Calculated properties

r²SCAN on r²SCAN+rVV10 geometries gives a surface Al atom (bonded to 5 O; 1.5 Å below the adsorbate-free surface's top heavy atom) beside reacted BCl3 (split into BCl2 (on Al and O) and Cl (on Al)) on bare α-Al2O3(0001) (coverage 0.73 per nm²) (remark: other products may be lower) a Bader charge on Al in the ground state of 2.50 e and a net Bader charge of the core-ionized aluminum atom, core-hole charge included of 2.95 e.